DFT results

Compound  Case  Theory  Remark  Thermochemical threshold energy at 0 K [eV]
gas-phase DI process e⁻ + MoCl5(NH2) → 2e⁻ + MoCl5⁺ + NH2  -  ωB97M-V//ωB97X-D3(BJ)  not checked against measurements  10.70
Br⁺ production in the gas phase through e⁻ + BrF → Br⁺ + F + 2e⁻  -  PBE0-D3(BJ)//ωB97X-D3(BJ)  not checked against measurements  14.21
gas-phase dissociative electron attachment e⁻ + HfCp2Cl2 → HfCp2Cl⁻ + Cl  -  r2SCAN-D4//ωB97X-D3(BJ)  not checked against measurements  4.16
gas-phase dissociative electron attachment e⁻ + ZnMe(Me-amd) → Zn(Me-amd) + CH3⁻  Me-amd: N,N'-dimethylacetamidinato  ωB97M-V//ωB97X-D3(BJ)  not checked against measurements  3.13
the gas-phase dissociative ionization e⁻ + Zn(allyl)Cl → ZnCl⁺ + allyl + 2 e⁻  -  ωB97M-V//ωB97X-D3(BJ)  not checked against measurements  11.36
the gas-phase dissociative electron attachment e⁻ + Ta(NtBu) → Ta + NtBu⁻  -  CCSD(T)//ωB97X-D3(BJ)  not checked against measurements; an atom's spin-orbit lowering may be too small  5.59
dissociative ionization of gaseous IrOF3 into IrOF2 + F⁺ + 2 e⁻ by electron impact  -  B2GP-PLYP-D3(BJ)//ωB97X-D3(BJ)  not checked against measurements  20.35
the gas-phase dissociative ionization e⁻ + AlMe2(OtBu) → AlMe2⁺ + OtBu + 2 e⁻  -  r2SCAN-D4//ωB97X-D3(BJ)  not checked against measurements  11.07
gas-phase dissociative electron attachment e⁻ + AlCl2(StBu) → AlCl2 + StBu⁻  -  B2GP-PLYP-D3(BJ)//ωB97X-D3(BJ)  not checked against measurements  1.85
gas-phase dissociative ionization e⁻ + n-C6H14 → CH3CHCH2CH2CH2CH3 + H⁺ + 2 e⁻  parent molecule: hexane  r2SCAN-D4//ωB97X-D3(BJ)  -  17.52
DEA reaction of an isolated Si(NiPr2) molecule yielding Si⁻ and neutral NiPr2  -  B2GP-PLYP-D3(BJ)//ωB97X-D3(BJ)  not checked against measurements  2.63
gas-phase ion-pair formation e⁻ + PN → P⁻ + N⁺ + e⁻  parent molecule: phosphorus mononitride  B2GP-PLYP-D3(BJ)//ωB97X-D3(BJ)  not checked against measurements  19.98
dissociation of an isolated Si(SiH3)Cl3 molecule into Si(SiH3)Cl2 and Cl⁻ upon capture of a free electron  -  ωB97M-V//ωB97X-D3(BJ)  not checked against measurements  1.07
gas-phase dissociative ionization e⁻ + BH(NMe2) → B(NMe2)⁺ + H + 2 e⁻  -  ωB97M-V//ωB97X-D3(BJ)  not checked against measurements  11.29
the gas-phase dissociative ionization e⁻ + AlMe2(nBu) → AlMe(nBu)⁺ + CH3 + 2 e⁻  -  CCSD(T)//ωB97X-D3(BJ)  not checked against measurements  9.22
formation of the SiHClI⁺/Cl⁻ ion pair in electron collisions with free SiHCl2I molecules  -  B2GP-PLYP-D3(BJ)//ωB97X-D3(BJ)  not checked against measurements  8.53
electron-attachment-induced NH2 loss from gas-phase SnCl(NH2) giving SnCl⁻  -  ωB97M-V//ωB97X-D3(BJ)  not checked against measurements  1.94
gas-phase DI process e⁻ + Co(CO)2(NO) → 2e⁻ + Co(CO)2⁺ + NO  -  r2SCAN-D4//ωB97X-D3(BJ)  not checked against measurements  9.78
gas-phase dissociative ionization e⁻ + MoO2(NEt2) → MoO(NEt2)⁺ (rearranged) + O + 2 e⁻  -  r2SCAN-D4//ωB97X-D3(BJ)  not checked against measurements  13.57
gas-phase dissociative ionization e⁻ + SiCl3(StBu) → SiCl2(StBu)⁺ + Cl + 2 e⁻  -  r2SCAN-D4//ωB97X-D3(BJ)  not checked against measurements  11.37
gas-phase dissociative ionization e⁻ + Al(nBu)Cl2 → AlCl2 + nBu⁺ (rearranged) + 2 e⁻  -  B2GP-PLYP-D3(BJ)//ωB97X-D3(BJ)  not checked against measurements  10.40
gas-phase ion-pair formation e⁻ + Y(vinyl)Cl2 → YCl2⁺ + C2H3⁻ + e⁻  -  B2GP-PLYP-D3(BJ)//ωB97X-D3(BJ)  not checked against measurements  9.49
the gas-phase dissociative ionization e⁻ + MeCN → CN⁺ + CH3 + 2 e⁻  parent molecule: acetonitrile  B2GP-PLYP-D3(BJ)//ωB97X-D3(BJ)  this method's mean absolute error is over its lab check's limit  19.39
gas-phase dissociative ionization e⁻ + Mo(NtBu)Me → MoMe⁺ + NtBu + 2 e⁻  -  r2SCAN-D4//ωB97X-D3(BJ)  not checked against measurements  11.60
Cu⁺ production in the gas phase through e⁻ + CuH → Cu⁺ + H + 2e⁻  -  CCSD(T)//ωB97X-D3(BJ)  not checked against measurements  10.48
gas-phase dissociative ionization e⁻ + Et2S → CH3CHSCH2CH3 + H⁺ + 2 e⁻  parent molecule: diethyl sulfide  r2SCAN-D4//ωB97X-D3(BJ)  not checked against measurements  17.25
the gas-phase dissociative electron attachment e⁻ + Rh(hfac)(CO)2 → Rh(CO)2⁻ + hfac  hfac: hexafluoroacetylacetonato  ωB97M-V//ωB97X-D3(BJ)  not checked against measurements  2.57
formation of the GeCl2(OAc)⁺/Cl⁻ ion pair in electron collisions with free GeCl3(OAc) molecules  -  r2SCAN-D4//ωB97X-D3(BJ)  not checked against measurements  7.35
the gas-phase dissociative electron attachment e⁻ + TiCl3(O2CH) → TiCl2(O2CH)⁻ + Cl  -  ωB97M-V//ωB97X-D3(BJ)  not checked against measurements; far from the other functionals  1.33
dissociation of an isolated FeI(CO)2 molecule into Fe(CO)2 and I⁻ upon capture of a free electron  -  CCSD(T)//ωB97X-D3(BJ)  not checked against measurements; spin-contaminated  -0.14
gas-phase DEA pathway from Bi(OH)2 to the fragment anion OH⁻ and its neutral counterpart Bi(OH)  -  r2SCAN-D4//ωB97X-D3(BJ)  not checked against measurements  1.07
formation of the AlCl2(C2H4)⁺/Cl⁻ ion pair in electron collisions with free AlCl3(C2H4) molecules  -  r2SCAN-D4//ωB97X-D3(BJ)  not checked against measurements  8.03